a-SiO2 with a surface OH coverage of 4.1 per nm², reaction OH* + HexSH → C6H13S* + H2O (HexSH = hexanethiol), surface cell area 1.45 nm², p = 10 Pa by transition-state theory on rev-vdW-DF2//r2SCAN+rVV10 (remark: not checked against measurements; one patch of a glass that a learned potential made; the slab has a lower form) => Arrhenius activation energy of the gaseous product's desorption step, 250 °C 0.24 eV, log10 of the desorption rate constant of the gaseous product in s⁻¹ at 250 °C 12.0